DFT results

crystal  space group  system  functional  remark  result
monoclinic HfO2  P21/c  S on O's site next to interstitial Li  r2SCAN  S_O–Li_i(+5) may not be converged; a level of S_O–Li_i may be missing  metastable transition level above valence band (+6/+5) -0.40 eV; metastable transition level above valence band (+5/+4) 0.98 eV
monoclinic ZrO2  P21/c  Nb on Zr's site next to Sr on Zr's site  r2SCAN  -  metastable transition level above valence band (0/-1) 0.22 eV
HfZrO4  Pc  Al on Hf's site next to interstitial H, an ordered alloy  r2SCAN  -  metastable transition level above valence band (0/-1) 4.60 eV; metastable transition level above valence band (-1/-2) 2.55 eV
alpha-quartz SiO2  P3221  Zr on Si's site next to interstitial Na  r2SCAN  the host may rearrange around Zr_Si–Na_i(-1)  metastable transition level above valence band (0/-1) 5.32 eV